Crystal & System & Method & Remark & Result \\
\hline
Ru(0001)/a-HfO$_{2}$/Ru(0001) & Ru atom (bonded to 9 Ru at 2.59 to 2.73 Å and 2 Hf at 3.15 to 3.27 Å; 2.2 Å from the defect's centre; in the electrode's outer plane) at an O vacancy (2.2 Å into the amorphous HfO2 from the electrode's outer plane) in a stack & r²SCAN ΔSCF & atoms' shifts narrowly missed their lab check; one small model of the interface; the stack has a lower, rebuilt form; includes a wider rearrangement of the stack & core-level Ru 3d binding-energy shift (relative to the same atom without the defect) -0.34 eV \\
4H-carborundum & $\mathrm{Ru_{i}}$ center, 4H polytype, charge +2, atom: Ru with 6 Si at 2.16 to 2.65 Å and 6 C at 2.19 to 2.22 Å, part of the defect & r²SCAN ΔSCF & such values missed their lab check, which had only other elements & core-level Ru 3d binding-energy shift (relative to Ru on Si's site at charge 0) 1.54 eV; initial-state part of the Ru 3d shift (relative to Ru on Si's site at charge 0) 1.41 eV; final-state (screening) part of the Ru 3d shift (relative to Ru on Si's site at charge 0) 0.13 eV \\